Simulation summary

α-cristobalite SiO2(101) with 4.9 single silanols per nm², band of the Hf-O stretch of OH bonded to Hf (one mode per cell) at the reacting site before the step O-HfCl2(OH)* + H2O → O-HfCl(OH)2* + HCl (earlier: HfCl4 binds at O-H and loses Cl as HCl, then H2O replaces the grafted group's Cl with OH, releasing HCl), 1.6 nm² cell | rev-vdW-DF2 | average interatomic distance in the bonds that stretch: 2.004 Å